CaPtN (P42/mmc, No. 131) by r2SCAN+rVV10 → c-axis resistivity scaling figure of merit (ρ0λ) 296.0 10⁻¹⁶ Ω m²